Simulation summary

| formula | space group | system | functional | result |
|---|---|---|---|---|
| (11-20) CoRu2 surface | P-6m2, hexagonal | thickness t = 7.9 Å | HSEsol | density of states within about 0.2 eV of the Fermi level 0.534 states/eV per atom; spin polarisation near the Fermi level 1.77 %; largest spin moment on one atom 2.248 μB |
| (001) CaLiAs surface | Pnma, orthorhombic | thickness t = 3.9 Å | DFT-HSE06 | calculated band gap 1.44 eV |